Computed values

Crystal  Symmetry  System  Functional  Remark  Substitution energy E_sub [eV]
A15 Nb3Sn  Pm-3n  Y substituting for Nb, 1 in 24  GGA-PBEsol  -  0.83
Mg3HgZn2Te6  P3m1  Tl substituting for Hg, 1 in 4  mBEEF  doubtful: it includes the strain energy of another functional's geometry  0.68
CoAlGe  P4/nmm  Sn incorporated on the Ge sublattice, 1 in 8  HSE  -  0.55
cubic perovskite barium tin oxide  -  Si incorporated on the Sn sublattice, 1 in 8  GGA-PBEsol  -  -1.74
NbIrCu4  F-43m  Ru incorporated on the Cu sublattice, 1 in 16  PET-OMat-S (machine-learned potential)  -  1.03
Ni5InP  P4/mmm  Sb substituting for P, 1 in 4  SevenNet-0 (machine-learned potential)  -  2.15
SrZn11  I4_1/amd  Cd incorporated on the Zn sublattice (site 1 of 3), 1 in 22  HSE  -  -0.04
PtMn  P4/mmm  Ni incorporated on the Mn sublattice, 1 in 16  GGA-PBEsol  -  0.45
MgZnAl4O8  R3m  S substituting for O (next to 2 Al, 1 Mg and 1 Zn), 1 in 16  MS0  doubtful: it includes the strain energy of another functional's geometry  5.49
antimony(III) selenide  -  S incorporated on the Se sublattice (site 1 of 2) in a sheet, 1 in 18  r²SCAN  doubtful: it includes the strain energy of another functional's geometry  -0.06
Ti2TlC MAX phase  -  N incorporated on the C sublattice, 1 in 8  GGA-PBEsol  -  -2.06
Sb8Se3  C2/m  Te incorporated on the Se sublattice (3-fold site), 1 in 9  r2SCAN+D3(BJ)  -  0.21
zinc metagermanate ilmenite  -  Nb incorporated on the Ge sublattice, 1 in 8  LDA  doubtful: it includes the strain energy of another functional's geometry  -1.22
Zr3AlN  Cmcm  Sc incorporated on the Zr sublattice (15-fold site), 1 in 18  r²SCAN  -  0.11
Rb2Mn3O4  P-1  Fe substituting for Mn (site 2 of 2), 1 in 12  HSE  not the ground state  0.61
Sc3BSn  R-3m  Pb incorporated on the Sn sublattice, 1 in 7  MACE-MPA-0 (machine-learned potential)  -  0.58